DFT results

[Boltzmann equation in r²SCAN] V8O [I4/mmm], temperature: 300: r2SCAN Boltzmann-equation mean phonon linewidth relative to frequency at 300 K = 0.47 %, fraction of the phonon thermal conductivity carried by interband tunneling at 300 K (r2SCAN BTE) = 0.44 %
[Boltzmann equation in r²SCAN+rVV10] TlSeS2 [P1]: r2SCAN Boltzmann-equation mean phonon linewidth relative to frequency at 300 K = 15.30 %
[Boltzmann equation in r²SCAN] CuHgSe2 [P21/c], temperature: 300, grain: 20: r2SCAN Boltzmann-equation mean phonon linewidth relative to frequency at 300 K = 15.64 %
[Boltzmann equation in r²SCAN+rVV10] InCsI2 [P21/c]: r2SCAN Boltzmann-equation mean phonon linewidth relative to frequency at 300 K = 11.78 %
[Boltzmann equation in r²SCAN] ZnCa4O5 [I4]: r2SCAN Boltzmann-equation mean phonon linewidth relative to frequency at 300 K = 12.50 %
[Boltzmann equation in r²SCAN] PtK2As2 [Cmcm]: r2SCAN Boltzmann-equation mean phonon linewidth relative to frequency at 300 K = 10.83 %
[Boltzmann equation in r²SCAN+rVV10] HgAg2SiTe4 [I-4], temperature: 300: r2SCAN Boltzmann-equation mean phonon linewidth relative to frequency at 300 K = 8.02 %
[Boltzmann equation in r²SCAN] Ba2LaAgF8 [I4/mmm]: r2SCAN Boltzmann-equation mean phonon linewidth relative to frequency at 300 K = 16.40 %